wurtzite GaN, Al dopant on a Ga site paired with a Be dopant on a Ga site, charge 0, Cs symmetry by r²SCAN → ⟨d(Be–N)⟩ over 3 N neighbors of the defect Be 1.723 angstrom, ⟨d(Al–N)⟩ over 4 N neighbors of the defect Al 1.888 angstrom, total spin moment m_spin 1 μ_B